First-principles data

We ran GGA-PBE on Sc4GaN5 (C2/m) and found that its average distance from the Ga site to its 6 nearest neighbors is 2.219 Å.
We ran GGA-PBEsol on YSc2GaN4 (C2/m) and found that its average distance from the Ga site to its 6 nearest neighbors is 2.250 Å.